Computed values

When Ga-doped m-Hf0.5Zr0.5O2 (P21/c), 12.5 cat% Ga, with 3.12% compensating O vacancies (clamped to the polar phase's (001) plane at +2% biaxial strain, in its own lowest orientation, one quasi-random Hf14Zr14Ga4O62 cell) is calculated with r²SCAN+rVV10, the effective coordination number of Ga is 4.9, the mean interatomic distance from Ga to its bonded neighbors is 1.954 angstrom, the effective coordination number of Hf is 6.5, the mean interatomic distance from Hf to its bonded neighbors is 2.120 angstrom, the effective coordination number of Zr is 6.3 and the mean interatomic distance from Zr to its bonded neighbors is 2.125 angstrom.

When monoclinic (P21/c) Hf0.5Zr0.5O2 with Ga on 6.25% of the cation sites and compensating vacancies on 1.56% of the O sites (clamped to the polar phase's (001) plane at +1% biaxial strain, in its own lowest orientation, one quasi-random Hf15Zr15Ga2O63 cell) is calculated with r²SCAN+rVV10, the effective coordination number of Ga is 5.1, the mean interatomic distance from Ga to its bonded neighbors is 1.977 angstrom, the effective coordination number of Hf is 6.6, the mean interatomic distance from Hf to its bonded neighbors is 2.117 angstrom, the effective coordination number of Zr is 6.5 and the mean interatomic distance from Zr to its bonded neighbors is 2.123 angstrom.

We ran r²SCAN+rVV10 on wurtzite GaN with 8.33% La on the cation sublattice ((0001) film at +3% biaxial strain, one quasi-random Ga44La4N48 cell) and found that its effective coordination number of Ga is 3.9, its mean interatomic distance from Ga to its bonded neighbors is 1.983 angstrom, its effective coordination number of La is 4.2, its mean interatomic distance from La to its bonded neighbors is 2.367 angstrom, its effective coordination number of N is 3.8 and its mean interatomic distance from N to its bonded neighbors is 1.989 angstrom.

We ran r²SCAN+rVV10 on Zn+Zr co-substituted GaN in the zinc blende structure (cation site fractions: Zn 4.17%, Zr 4.17%) (stress-free, one quasi-random Ga44Zn2Zr2N48 cell) and found that its effective coordination number of Ga is 4.0, its mean interatomic distance from Ga to its bonded neighbors is 1.947 angstrom, its effective coordination number of Zr is 4.0, its mean interatomic distance from Zr to its bonded neighbors is 2.054 angstrom, its effective coordination number of Zn is 4.0 and its mean interatomic distance from Zn to its bonded neighbors is 2.018 angstrom.

We ran r²SCAN+rVV10 on GaN in the flat-layer P6_3/mmc-type hexagonal structure (planarity imposed), 4.17% of cation sites occupied by La (stress-free, one quasi-random Ga46La2N48 cell) and found that its effective coordination number of Ga is 3.5, its mean interatomic distance from Ga to its bonded neighbors is 1.942 angstrom, its effective coordination number of La is 4.4, its mean interatomic distance from La to its bonded neighbors is 2.309 angstrom, its effective coordination number of N is 3.4 and its mean interatomic distance from N to its bonded neighbors is 1.943 angstrom.

When Ga+Ta co-substituted ZrO2 with the tetragonal P42/nmc structure (cation-site fractions: 12.5% Ga, 12.5% Ta) (stress-free, one quasi-random Zr24Ga4Ta4O64 cell) is calculated with r²SCAN+rVV10, the effective coordination number of Ga is 4.4, the mean interatomic distance from Ga to its bonded neighbors is 1.918 angstrom, the effective coordination number of Zr is 6.3, the mean interatomic distance from Zr to its bonded neighbors is 2.131 angstrom, the effective coordination number of Ta is 5.9 and the mean interatomic distance from Ta to its bonded neighbors is 2.011 angstrom.

When wurtzite GaN with 16.7% B on the cation sublattice ((0001) film at -1% biaxial strain, one quasi-random Ga40B8N48 cell) is calculated with r²SCAN+rVV10, the effective coordination number of Ga is 4.0, the mean interatomic distance from Ga to its bonded neighbors is 1.924 angstrom, the effective coordination number of B is 3.8, the mean interatomic distance from B to its bonded neighbors is 1.615 angstrom, the effective coordination number of N is 3.3 and the mean interatomic distance from N to its bonded neighbors is 1.818 angstrom.

When wurtzite GaN with 4.17% Lu on the cation sublattice (stress-free, one quasi-random Ga46Lu2N48 cell) is calculated with r²SCAN+rVV10, the effective coordination number of Ga is 4.0, the mean interatomic distance from Ga to its bonded neighbors is 1.947 angstrom, the effective coordination number of Lu is 4.0, the mean interatomic distance from Lu to its bonded neighbors is 2.138 angstrom, the effective coordination number of N is 4.0 and the mean interatomic distance from N to its bonded neighbors is 1.951 angstrom.

When GaN in the flat-layer P6_3/mmc-type hexagonal structure (planarity imposed), 33.3% of cation sites occupied by Y (stress-free, one quasi-random Ga32Y16N48 cell) is calculated with r²SCAN+rVV10, the effective coordination number of Ga is 3.6, the mean interatomic distance from Ga to its bonded neighbors is 1.987 angstrom, the effective coordination number of Y is 4.6, the mean interatomic distance from Y to its bonded neighbors is 2.259 angstrom, the effective coordination number of N is 3.5 and the mean interatomic distance from N to its bonded neighbors is 2.047 angstrom.

We ran r²SCAN+rVV10 on GaN in the flat-layer P6_3/mmc-type hexagonal structure (planarity imposed), 16.7% of cation sites occupied by Y (clamped to the wurtzite phase's (0001) plane at +1% biaxial strain, one quasi-random Ga40Y8N48 cell) and found that its effective coordination number of Ga is 3.2, its mean interatomic distance from Ga to its bonded neighbors is 1.886 angstrom, its effective coordination number of Y is 4.3, its mean interatomic distance from Y to its bonded neighbors is 2.202 angstrom, its effective coordination number of N is 2.9 and its mean interatomic distance from N to its bonded neighbors is 1.903 angstrom.

We ran r²SCAN+rVV10 on Mg+Si co-substituted GaN in the zinc blende structure (cation site fractions: Mg 12.5%, Si 12.5%) (stress-free, one quasi-random Ga36Mg6Si6N48 cell) and found that its effective coordination number of Ga is 3.9, its mean interatomic distance from Ga to its bonded neighbors is 1.941 angstrom, its effective coordination number of Si is 3.9, its mean interatomic distance from Si to its bonded neighbors is 1.771 angstrom, its effective coordination number of Mg is 4.0 and its mean interatomic distance from Mg to its bonded neighbors is 2.032 angstrom.

We ran r²SCAN+rVV10 on layered hexagonal (held flat) GaN with Mg on 4.17% of the cation sites and Nb on 2.08% of the cation sites (stress-free, one quasi-random Ga45Mg2NbN48 cell) and found that its effective coordination number of Ga is 3.5, its mean interatomic distance from Ga to its bonded neighbors is 1.941 angstrom, its effective coordination number of Mg is 4.0, its mean interatomic distance from Mg to its bonded neighbors is 2.063 angstrom, its effective coordination number of Nb is 4.0 and its mean interatomic distance from Nb to its bonded neighbors is 1.972 angstrom.

We ran r²SCAN+rVV10 on wurtzite GaN with Sc on 41.7% of the cation sites ((0001) film at +1% biaxial strain, one quasi-random Ga28Sc20N48 cell) and found that its effective coordination number of Ga is 4.0, its mean interatomic distance from Ga to its bonded neighbors is 1.971 angstrom, its effective coordination number of Sc is 4.0, its mean interatomic distance from Sc to its bonded neighbors is 2.086 angstrom, its effective coordination number of N is 3.9 and its mean interatomic distance from N to its bonded neighbors is 2.011 angstrom.

We ran r²SCAN+rVV10 on monoclinic (P21/c) ZrO2 with Ga on 6.25% of the cation sites and Ta on 6.25% of the cation sites (stress-free, one quasi-random Zr28Ga2Ta2O64 cell) and found that its effective coordination number of Ga is 5.4, its mean interatomic distance from Ga to its bonded neighbors is 2.005 angstrom, its effective coordination number of Zr is 6.6, its mean interatomic distance from Zr to its bonded neighbors is 2.135 angstrom, its effective coordination number of Ta is 6.6 and its mean interatomic distance from Ta to its bonded neighbors is 2.040 angstrom.

We ran r²SCAN+rVV10 on wurtzite GaN with 16.7% Gd on the cation sublattice ((0001) film at -1% biaxial strain, one quasi-random Ga40Gd8N48 cell) and found that its effective coordination number of Ga is 4.0, its mean interatomic distance from Ga to its bonded neighbors is 1.952 angstrom, its effective coordination number of Gd is 4.0, its mean interatomic distance from Gd to its bonded neighbors is 2.235 angstrom, its effective coordination number of N is 3.7 and its mean interatomic distance from N to its bonded neighbors is 1.970 angstrom.

When rock-salt GaN co-doped with 4.17 at.% Ca and 4.17 at.% Si (cation basis) (stress-free, one quasi-random Ga44Ca2Si2N48 cell) is calculated with r²SCAN+rVV10, the effective coordination number of Ga is 5.8, the mean interatomic distance from Ga to its bonded neighbors is 2.105 angstrom, the effective coordination number of Si is 6.0, the mean interatomic distance from Si to its bonded neighbors is 1.958 angstrom, the effective coordination number of Ca is 6.0 and the mean interatomic distance from Ca to its bonded neighbors is 2.287 angstrom.

When cubic rocksalt (B1) Al0.83Sc0.17N with 50% gallium substitution on the cation sublattice (stress-free, one quasi-random Ga24Al16Sc8N48 cell) is calculated with r²SCAN+rVV10, the effective coordination number of Ga is 5.9, the mean interatomic distance from Ga to its bonded neighbors is 2.105 angstrom, the effective coordination number of Sc is 5.9, the mean interatomic distance from Sc to its bonded neighbors is 2.171 angstrom, the effective coordination number of Al is 5.9 and the mean interatomic distance from Al to its bonded neighbors is 2.061 angstrom.

When wurtzite GaN with Mg on 8.33% of the cation sites and Hf on 8.33% of the cation sites ((0001) film at 0% biaxial strain, one quasi-random Ga40Mg4Hf4N48 cell) is calculated with r²SCAN+rVV10, the effective coordination number of Ga is 4.0, the mean interatomic distance from Ga to its bonded neighbors is 1.949 angstrom, the effective coordination number of Mg is 4.0, the mean interatomic distance from Mg to its bonded neighbors is 2.057 angstrom, the effective coordination number of Hf is 4.0 and the mean interatomic distance from Hf to its bonded neighbors is 2.040 angstrom.

When layered hexagonal (held flat) GaN with B on 8.33% of the cation sites (clamped to the wurtzite phase's (0001) plane at +3% biaxial strain, one quasi-random Ga44B4N48 cell) is calculated with r²SCAN+rVV10, the effective coordination number of Ga is 3.5, the mean interatomic distance from Ga to its bonded neighbors is 1.920 angstrom, the effective coordination number of B is 3.0, the mean interatomic distance from B to its bonded neighbors is 1.513 angstrom, the effective coordination number of N is 2.8 and the mean interatomic distance from N to its bonded neighbors is 1.815 angstrom.

We ran r²SCAN+rVV10 on GaN in the flat-layer P6_3/mmc-type hexagonal structure (planarity imposed), 8.33% of cation sites occupied by Y (clamped to the wurtzite phase's (0001) plane at +3% biaxial strain, one quasi-random Ga44Y4N48 cell) and found that its effective coordination number of Ga is 3.4, its mean interatomic distance from Ga to its bonded neighbors is 1.924 angstrom, its effective coordination number of Y is 4.5, its mean interatomic distance from Y to its bonded neighbors is 2.213 angstrom, its effective coordination number of N is 3.3 and its mean interatomic distance from N to its bonded neighbors is 1.932 angstrom.

We ran r²SCAN+rVV10 on zinc blende GaN with Zn on 33.3% of the cation sites and Nb on 16.7% of the cation sites (stress-free, one quasi-random Ga24Zn16Nb8N48 cell) and found that its effective coordination number of Ga is 3.9, its mean interatomic distance from Ga to its bonded neighbors is 1.944 angstrom, its effective coordination number of Nb is 3.9, its mean interatomic distance from Nb to its bonded neighbors is 1.944 angstrom, its effective coordination number of Zn is 3.8 and its mean interatomic distance from Zn to its bonded neighbors is 2.020 angstrom.

We ran r²SCAN+rVV10 on wurtzite GaN with 16.7% La on the cation sublattice ((0001) film at -3% biaxial strain, one quasi-random Ga40La8N48 cell) and found that its effective coordination number of Ga is 4.0, its mean interatomic distance from Ga to its bonded neighbors is 1.941 angstrom, its effective coordination number of La is 4.0, its mean interatomic distance from La to its bonded neighbors is 2.321 angstrom, its effective coordination number of N is 3.5 and its mean interatomic distance from N to its bonded neighbors is 1.954 angstrom.

When B3-type Ga0.75Sc0.25N with La at 4.17% cation-site occupancy (stress-free, one quasi-random Ga34Sc12La2N48 cell) is calculated with r²SCAN+rVV10, the effective coordination number of Ga is 4.0, the mean interatomic distance from Ga to its bonded neighbors is 1.964 angstrom, the effective coordination number of Sc is 4.0, the mean interatomic distance from Sc to its bonded neighbors is 2.074 angstrom, the effective coordination number of La is 4.0 and the mean interatomic distance from La to its bonded neighbors is 2.318 angstrom.

We ran r²SCAN+rVV10 on Ca/Nb co-substituted wurtzite GaN with cation-site fractions of 4.17% Ca and 2.08% Nb (stress-free, one quasi-random Ga45Ca2NbN48 cell) and found that its effective coordination number of Ga is 4.0, its mean interatomic distance from Ga to its bonded neighbors is 1.947 angstrom, its effective coordination number of Ca is 4.0, its mean interatomic distance from Ca to its bonded neighbors is 2.236 angstrom, its effective coordination number of Nb is 4.0 and its mean interatomic distance from Nb to its bonded neighbors is 1.952 angstrom.

We ran r²SCAN+rVV10 on Li/Hf co-substituted wurtzite GaN with cation-site fractions of 2.08% Li and 4.17% Hf (stress-free, one quasi-random Ga45Hf2LiN48 cell) and found that its effective coordination number of Ga is 4.0, its mean interatomic distance from Ga to its bonded neighbors is 1.946 angstrom, its effective coordination number of Hf is 4.0, its mean interatomic distance from Hf to its bonded neighbors is 2.035 angstrom, its effective coordination number of Li is 4.0 and its mean interatomic distance from Li to its bonded neighbors is 2.027 angstrom.

When rock-salt GaN co-doped with 33.3 at.% Ca and 16.7 at.% Ta (cation basis) (stress-free, one quasi-random Ga24Ca16Ta8N48 cell) is calculated with r²SCAN+rVV10, the effective coordination number of Ga is 4.3, the mean interatomic distance from Ga to its bonded neighbors is 2.042 angstrom, the effective coordination number of Ta is 4.8, the mean interatomic distance from Ta to its bonded neighbors is 2.058 angstrom, the effective coordination number of Ca is 5.5 and the mean interatomic distance from Ca to its bonded neighbors is 2.414 angstrom.

We ran r²SCAN+rVV10 on wurtzite GaN with 25% In on the cation sublattice (stress-free, one quasi-random Ga36In12N48 cell) and found that its effective coordination number of Ga is 4.0, its mean interatomic distance from Ga to its bonded neighbors is 1.956 angstrom, its effective coordination number of In is 4.0, its mean interatomic distance from In to its bonded neighbors is 2.127 angstrom, its effective coordination number of N is 3.8 and its mean interatomic distance from N to its bonded neighbors is 1.984 angstrom.

We ran r²SCAN+rVV10 on cubic rocksalt (B1) GaN with 4.17% gadolinium substitution on the cation sublattice (stress-free, one quasi-random Ga46Gd2N48 cell) and found that its effective coordination number of Ga is 5.9, its mean interatomic distance from Ga to its bonded neighbors is 2.113 angstrom, its effective coordination number of Gd is 6.0, its mean interatomic distance from Gd to its bonded neighbors is 2.299 angstrom, its effective coordination number of N is 5.9 and its mean interatomic distance from N to its bonded neighbors is 2.118 angstrom.

When layered hexagonal GaN co-doped with 4.17 cat% Mg and 4.17 cat% Zr, held flat (stress-free, one quasi-random Ga44Mg2Zr2N48 cell) is calculated with r²SCAN+rVV10, the effective coordination number of Ga is 3.6, the mean interatomic distance from Ga to its bonded neighbors is 1.945 angstrom, the effective coordination number of Mg is 4.2, the mean interatomic distance from Mg to its bonded neighbors is 2.078 angstrom, the effective coordination number of Zr is 4.4 and the mean interatomic distance from Zr to its bonded neighbors is 2.090 angstrom.